TiVN (Cmmm); GFN1-xTB (tight binding); ΔH_mix relative to Ti2N (P42/mnm) and V2N (P42/mnm): -489.3 meV/atom
V3TiN2 (#74); vdW-DF-cx (remark: doubtful: it includes the strain energy of another functional's geometry); ΔH_mix relative to Ti2N (P42/mnm) and V2N (P42/mnm): 7.077 meV/atom